- Sr3Ge2O7 in I4/mmm: derived from HSE06, and from the study of self-trapping (r2SCAN+rVV10, with the carrier's self-interaction removed), with any spin-orbit correction calculated E_g (incl. any SOC shift) − STH level depth 2.06 eV
- chalcopyrite copper aluminum diselenide, (110) surface plane: r2SCAN+rVV10 surface energy 0.60 J m-2
- orthorhombic La3ZnSi3 in Imm2, (001) surface plane: DFT (r2SCAN) adsorption energy of the undissociated CH4 molecule with the r²SCAN meta-GGA -0.11 eV
- rhombohedral Sr2Rh3Cu in R-3m, (02-21) surface plane: DFT (r2SCAN) work function φ 2.99 eV
- Lu3AlO6 in R-3: hybrid DFT (HSE06) calculated smallest direct gap 6.31 eV
- tetragonal MgBeTe2 in I-42d, scandium on the magnesium site: the study of a defect in HSE06 (with r2SCAN+rVV10's lattice and size correction) HSE06 donor ionization energy 1.05 eV, deepest defect level from the nearest band edge (HSE06) 1.05 eV
- monoclinic potassium dinitramide in P21/c: DFT (r2SCAN) atomic volume 13.4 Å3/atom
- orthorhombic Cu2SnSeS2 in Imm2: r2SCAN+rVV10, from the elastic constants v_L (polycrystal) 4.61 km/s, polycrystalline transverse sound velocity 2.31 km/s, Debye temperature (T_D) derived from the elastic tensor 277 K
- rhombohedral Rb2AuCd in R3m: r2SCAN+rVV10 atomic volume 45.9 Å3/atom
- monoclinic Tb2PtZn in P21/m: DFT (r2SCAN) density 10.63 g/cm3, energy above the lowest-energy combination of other phases 0 meV atom⁻¹, density of states at the Fermi level 0.69 per eV per atom
- FeTa2O6 in P42/mnm: DFT (r2SCAN) formation enthalpy -2.74 eV per atom
- orthorhombic Cd2SbI in Pna21: r2SCAN+rVV10 atomic volume 37.1 Å3/atom
- alpha-Ta2C in P-3m1: DFT (r2SCAN) modulus of elasticity in shear 149 GPa, Young's modulus of elasticity 378 GPa
- tetragonal GdAu2 in I4/mmm: DFT (r2SCAN) maximum atomic magnetic moment μ_max 7.09 μB, J_s 0.00 T, abs(P(E_F)) 0.00 %, energy gain of the FM state over the most stable alternative spin configuration -8 meV per magnetic atom
- rhombohedral Ta2W2O11 in R-3m: r2SCAN+rVV10 modulus of elasticity in shear 26 GPa, Young's modulus of elasticity 69 GPa
- BaPtSi in P213: r2SCAN+rVV10 formation enthalpy -1.07 eV per atom